First-principles data

compound, space group, system, method, remark, result, experimental value
TiSiC2, "P63mc, No. 186", -, GGA-PBE, doubtful, hole effective mass (harmonic mean over directions) 0.598 m₀, -
beta-Sn3N4, P63/m, -, r2SCAN meta-GGA, doubtful, hole effective mass (harmonic mean over directions) 2.685 m₀, -
Ag2KI3, "Cmcm, No. 63", -, GGA-PBEsol, -, hole effective mass (harmonic mean over directions) 0.637 m₀; modulus of rigidity (Hill average) 5.97 GPa; Hill-averaged Young's modulus 15.64 GPa; Voigt-Reuss-Hill Poisson ratio ν_VRH 0.310; longitudinal sound velocity vl (polycrystalline) 2.109 km/s, -
LuCsS2O8, "C2/m, No. 12", "+1.5% biaxial strain parallel to (100), zero out-of-plane strain", GGA-PBE, doubtful, hole effective mass (harmonic mean over directions) 4.029 m₀, -
monoclinic HfO2, "P21/c, No. 14", under biaxial strain of -1% in the (100) plane, GGA-PBEsol, doubtful, hole effective mass (harmonic mean over directions) 2.463 m₀, -
Zr3Si3N8, R-3m, -, GGA-PBEsol, -, hole effective mass (harmonic mean over directions) 0.626 m₀, -
PdNa2C2, "P-3m1, No. 164", -, WC, doubtful, hole effective mass (harmonic mean over directions) 0.756 m₀, -
Pb2Cs2Cl3Br3, "P-4m2, No. 115", -, GGA-PBE, -, hole effective mass (harmonic mean over directions) 0.201 m₀, -
Ga3PAsSb, "Imm2, No. 44", uniaxial [001] strain of +1.2%, GLLB-SC, -, hole effective mass (harmonic mean over directions) 0.106 m₀, -
SnPbSSe, -, "sheet, +0.75% biaxial strain in its plane", revPBE, -, hole effective mass (harmonic mean over directions) 0.209 m₀, -
W2MoS3Se3, -, "sheet, +2% biaxial strain in its plane", GLLB-SC, -, hole effective mass (harmonic mean over directions) 1.813 m₀, -
Na3SbSeS3, R3m, -0.75% biaxial strain in the (0001) plane, PBE+D3, -, hole effective mass (harmonic mean over directions) 0.938 m₀, -
ScAlAs2, R3m, -, GGA-PBE, -, hole effective mass (harmonic mean over directions) 0.461 m₀, -
GaLiCs2H4F2, "C2/m, No. 12", uniaxial [001] strain of +2%, GGA-PBEsol, doubtful, hole effective mass (harmonic mean over directions) 0.965 m₀, -
wurtzite CdSe, "P63mc, No. 186", under biaxial strain of +2.4% in the (0001) plane, PBE+D3(BJ), -, hole effective mass (harmonic mean over directions) 0.166 m₀; E_strained − E_unstrained 7.654 meV atom⁻¹; direction-averaged in-plane stress σip (positive for tension) 1.834 GPa, unstrained CdSe (P63mc): hole mass = 0.6 m_e
PbGeO2, "Cm, No. 8", -, rev-vdW-DF2, doubtful, hole effective mass (harmonic mean over directions) 2.239 m₀, -
galena (PbS), "Fm-3m, No. 225", -, optB88-vdW, -, hole effective mass (harmonic mean over directions) 0.157 m₀; frequency of the highest optical mode at Γ in the computed cell 207.6 cm^-1, hole mass = 0.1 m_e
Hf3SiO8, "C2/m, No. 12", -, optB88-vdW, -, hole effective mass (harmonic mean over directions) 2.511 m₀, -
Al3GaO6, "Cm, No. 8", "+2% biaxial strain parallel to (100), zero out-of-plane strain", GGA-PBE, -, hole effective mass (harmonic mean over directions) 3.889 m₀; E_strained − E_unstrained 9.703 meV atom⁻¹; direction-averaged in-plane stress σip (positive for tension) 7.805 GPa, -
Ca3P2, P-3m1, -2% uniaxial strain along [11-20], GLLB-SC, -, hole effective mass (harmonic mean over directions) 0.637 m₀, -
Hf2ScKO6, "Amm2, No. 38", P = 8 GPa, GGA-PBEsol, -, hole effective mass (harmonic mean over directions) 1.711 m₀, -
TiBr4, C2/c, +2.4% biaxial strain in the (001) plane, PBE+D3(BJ), doubtful, hole effective mass (harmonic mean over directions) 0.987 m₀, -
high quartz (SiO2), -, "+1.5% [1-100] uniaxial strain, lateral dimensions fixed", r2SCAN meta-GGA, doubtful, hole effective mass (harmonic mean over directions) 2.477 m₀, -
Y2Mg3Sb4, "P-43m, No. 215", -, GGA-PBE, -, hole effective mass (harmonic mean over directions) 0.377 m₀, -
BiLiO2, "R-3m, No. 166", -, BLYP, -, hole effective mass (harmonic mean over directions) 1.263 m₀, -
NbTaAg2O6, "R-3, No. 148", -, GGA-PBEsol, -, hole effective mass (harmonic mean over directions) 1.676 m₀, -
GaInSc4N6, "C2/m, No. 12", -, DFT-LDA, -, hole effective mass (harmonic mean over directions) 0.534 m₀, -
BiTiBaLiO6, "F-43m, No. 216", P = 12 GPa, GLLB-SC, doubtful, hole effective mass (harmonic mean over directions) 1.667 m₀, -
In5GaP6, Cm, -, GGA-PBE, -, hole effective mass (harmonic mean over directions) 0.115 m₀, -
Li3AsO4, "Pmn21, No. 31", uniaxial [001] strain of -1.2%, DFT-LDA, -, hole effective mass (harmonic mean over directions) 2.748 m₀, -
MoW3S4Se4, "P3m1, No. 156", under biaxial strain of -3% in the (0001) plane, PBE+D3(BJ), doubtful, hole effective mass (harmonic mean over directions) 0.793 m₀, -
Au2Rb5CsGe8, "Pmm2, No. 25", under biaxial strain of -0.8% in the (001) plane, GGA-PBEsol, -, hole effective mass (harmonic mean over directions) 0.475 m₀; E_strained − E_unstrained 0.640 meV atom⁻¹; direction-averaged in-plane stress σip (positive for tension) -0.312 GPa, -